First-principles data

Calculations on an In atom (bonded to 5 O and 1 H; to 6 O without the defect; 2.06 Å from the defect) at an O vacancy with one H 3.4 Å away (charge -1; as H on metal; the missing O was bonded to 3 In and 1 Zn; the metals nearest to the vacant site are In at 1.7 Å, In at 2.0 Å, In at 2.4 Å, In at 2.5 Å and Zn at 3.7 Å) in amorphous In-Zn-O with In:Zn = 5:1 with DFT-r2SCAN (remark: such values missed their lab check, which had only other elements; a learned potential made the glass; the structure isn't a minimum in HSE06; it may ionize in a larger cell; metals trap two of the electrons, and in HSE06 such forms are almost never as stable as charge +1; the sign means little, as η is near 1) yield a nuclear quadrupole interaction constant C_Q(¹¹⁵In) of -242 MHz and an EFG tensor asymmetry of 0.95.